{"compound": "Pr7Pt3", "space_group": "P63mc", "method": "r²SCAN", "bulk modulus K [GPa]": 54}
{"compound": "Ag1 Bi1 O2", "space_group": "P21/m, no. 11", "method": "r2SCAN+rVV10", "bulk modulus K [GPa]": 53}
{"compound": "MgHgZn2S4", "space_group": "I-4", "method": "r²SCAN", "bulk modulus K [GPa]": 68}
{"compound": "B4 Ta1 Tm1", "space_group": "P6/mmm, no. 191", "method": "r²SCAN", "bulk modulus K [GPa]": 243}
{"compound": "Al1 Br4 Cu1", "space_group": "P-42c, no. 112", "method": "r²SCAN", "bulk modulus K [GPa]": 14}
{"compound": "CrSi2-type NbGe2", "method": "r²SCAN", "bulk modulus K [GPa]": 155}
{"compound": "Cd5 S4 Te1", "space_group": "I-4m2, no. 119", "method": "r2SCAN+rVV10", "bulk modulus K [GPa]": 58}
{"compound": "La11Mg9Co4", "space_group": "Cmmm", "method": "r²SCAN", "bulk modulus K [GPa]": 37}
{"compound": "Ge1 Pd1 Y2", "space_group": "Amm2, no. 38", "method": "r²SCAN", "bulk modulus K [GPa]": 86}
{"compound": "Ga3 Sr5", "space_group": "I4/mcm, no. 140", "method": "r²SCAN", "bulk modulus K [GPa]": 26}
{"compound": "Ba3 Na2", "space_group": "I4/mmm, no. 139", "method": "r2SCAN+rVV10", "bulk modulus K [GPa]": 8}
{"compound": "Br4 Ca1", "space_group": "C2/m, no. 12", "method": "r²SCAN", "bulk modulus K [GPa]": 11}